## h-yttrium indium oxide
HSE06+D3 results
lattice constant a: 6.229 Å
c lattice constant: 12.175 Å
observed: a = 6.26, c = 12.249 Å (hexagonal YMnO3 type)

## Pb4(BO3)2(SO4) [P21/c]
BLYP results
remark: it relaxed far from the starting structure
lattice constant a: 7.165 Å
lattice constant b: 16.559 Å
c lattice constant: 9.974 Å
β angle: 109.39 deg